| compound | case | method | remark | binding energy E$_{b}$ of the nitrogen 1s level with respect to the vacuum level of the surface without adsorbates (calibrated to one measured line) [eV] | XPS chemical shift of N 1s from the substrate component [eV] |
|---|---|---|---|---|---|
| β-Si$_{3}$N$_{4}$ (0001) with surface densities of 6.0 nm⁻² for NH$_{2}$ and 6.0 nm⁻² for NH | surface N atom (bonded to 2 Si, and to Si of the adsorbate; 1.3 Å below the adsorbate-free surface's top heavy atom) beside the adsorbed product of the step N-H* + N-SiCl3* → (N)2SiCl2* + HCl (earlier: SiCl4 binds at N-H and loses Cl as HCl), coverage 0.67 per nm² | PBEsol ΔSCF on r2SCAN+rVV10 geometries | its lab check passed, but had no case like this; the product may have lower forms | 401.54 | 0.99 |